With DFT-LDA, we obtain for a substitutional germanium impurity at the antimony site (GeSb) in Al2AsSb [C2/m, no. 12] (1 in 18) a density of states within about 0.4 eV of the Fermi energy of 0.379 states/eV per atom.
Calculations on a neutral sulfur vacancy (VS) (site 4 of 4) in ZrWMo2S8 [P-6m2, no. 187] (36-atom cell) with OFR2 yield a density of states within about 0.4 eV of the Fermi energy of 0.204 states/eV per atom.
Calculations on LiBaBi (100) [P4/nmm, no. 129] (14.9 Å film) with WC yield an IP of 2.28 eV.
With PBEsol+DMFT, we obtain for FePt8 [I4/mmm, no. 139] a largest lasting magnetic moment of any d shell in the paramagnetic regime of 2.995 μ_B and a max. d-shell μ_inst of 3.123 μ_B.